[BLYP] Ba2N2F (010) (#15), slab thickness = 6.2 Å (remark: doubtful: it includes the strain energy of another functional's geometry): γ_surf = 0.5 J/m²
[HSE12s] AgPd2W (110) (#123), slab thickness = 3.9 Å (remark: doubtful: it includes the strain energy of another functional's geometry): γ_surf = 1.8 J/m²
[DFT (PBEsol)] Be2SrPAs (100) (#107), slab thickness = 5.6 Å (remark: doubtful: the cells may differ in a second way, such as a distortion that only some of them made, so their differences needn't come from the stated change): γ_surf = 1.1 J/m²
[MS0] La2SrS2F4 (100) (#139), slab thickness = 4.0 Å (remark: doubtful: it includes the strain energy of another functional's geometry): γ_surf = 0.5 J/m²
[mBEEF] MoV (110) (#227), slab thickness = 10.8 Å (remark: doubtful: it includes the strain energy of another functional's geometry): γ_surf = 2.8 J/m²
[r2SCAN meta-GGA] MoAgLiO4 (100) (#82), slab thickness = 5.0 Å: γ_surf = 0.3 J/m²
[DFT (PBEsol)] InNi2Np2 (100) (#127), slab thickness = 7.0 Å (remark: not the ground state): γ_surf = 1.6 J/m²
[r2SCAN meta-GGA] RhCa3 (010) (#62), slab thickness = 9.3 Å: γ_surf = 0.5 J/m²
[HSE06 hybrid DFT] Pd3Se2 (0001) (#155), slab thickness = 13.0 Å (remark: doubtful: it includes the strain energy of another functional's geometry): γ_surf = 1.1 J/m²
[DFT-LDA] VCoNi2Si5 (Imm2), (100) surface, 3.8 Å film (remark: doubtful: it includes the strain energy of another functional's geometry): γ_surf = 2.1 J/m²
[HSEsol] beta-YF3-type GdF3 (010), slab thickness = 10.4 Å (remark: doubtful: it includes the strain energy of another functional's geometry): γ_surf = 0.6 J/m²
[vdW-DF-C09] RuO2 (110) (#12), slab thickness = 9.0 Å: γ_surf = 2.1 J/m²
[HISS] VW2GeSi5 (Fmm2), (100) surface, 6.8 Å film (remark: doubtful: it includes the strain energy of another functional's geometry): γ_surf = 2.2 J/m²
[DFT (PBEsol)] ZnAu4Ge (010) (#70), slab thickness = 4.5 Å: γ_surf = 1.0 J/m²
[r2SCAN meta-GGA] Y3GeC (100) (#63), slab thickness = 7.4 Å (remark: doubtful: the cells may differ in a second way, such as a distortion that only some of them made, so their differences needn't come from the stated change): γ_surf = 1.2 J/m²
[HSE03] Ca3SnSe4 (P4/mmm), (110) surface, 8.8 Å film (remark: doubtful: it includes the strain energy of another functional's geometry): γ_surf = 0.4 J/m²
[r2SCAN meta-GGA] Ag5Au6Ge (001) (#71), slab thickness = 6.1 Å: γ_surf = 1.1 J/m²
[r2SCAN+D3(BJ)-ATM] Cd2BeO3 (110) (#36), slab thickness = 15.0 Å: γ_surf = 2.1 J/m²
[r2SCAN meta-GGA] CoTiO3 (R-3), (0001) surface, 18.4 Å film (remark: doubtful: it includes the strain energy of another functional's geometry): γ_surf = 1.2 J/m²
[mBEEF] Y2Se3 (010) (#15), slab thickness = 6.0 Å (remark: doubtful: it includes the strain energy of another functional's geometry): γ_surf = 0.5 J/m²
[HSE06 hybrid DFT] Au3TiMg2 (101) (#123), slab thickness = 12.1 Å (remark: doubtful: it includes the strain energy of another functional's geometry): γ_surf = 1.3 J/m²
[DFT-LDA] Pd5PtGeSi2 (010) (#38), slab thickness = 5.6 Å (remark: doubtful: it includes the strain energy of another functional's geometry): γ_surf = 2.0 J/m²
[r2SCAN meta-GGA] Ti3TaAl2C2 (P3m1), (11-20) surface, 4.6 Å film: γ_surf = 2.7 J/m²
[HSE06 hybrid DFT] FeY2C2 (001) (#12), slab thickness = 11.3 Å (remark: doubtful: it includes the strain energy of another functional's geometry): γ_surf = 2.0 J/m²
[WC] PdRu3Zr2Si3 (110) (#38), slab thickness = 3.5 Å (remark: doubtful: it includes the strain energy of another functional's geometry): γ_surf = 2.4 J/m²
[r2SCAN meta-GGA] V3C (010) (#62), slab thickness = 9.8 Å: γ_surf = 3.2 J/m²
[r2SCAN meta-GGA] SnAuNi2 (101) (#139), slab thickness = 13.2 Å: γ_surf = 1.1 J/m²
[MACE-MPA-0 (machine-learned potential)] Bi3SbTe6 (P21/m), (010) surface, 8.6 Å film: γ_surf = 0.2 J/m²
[MACE-MPA-0 (machine-learned potential)] Pd2Mo (100) (#63), slab thickness = 8.2 Å: γ_surf = 1.9 J/m²
[r2SCAN meta-GGA] PdCrO4 (Cmmm), (010) surface, 9.5 Å film: γ_surf = 1.1 J/m²
[PET-OMat-S (machine-learned potential)] UB12 (001) (#225), slab thickness = 7.4 Å: γ_surf = 3.6 J/m²
[HSE06 hybrid DFT] Pd2RhY3Mg3 (10-10) (#189), slab thickness = 6.3 Å (remark: doubtful: it includes the strain energy of another functional's geometry): γ_surf = 1.1 J/m²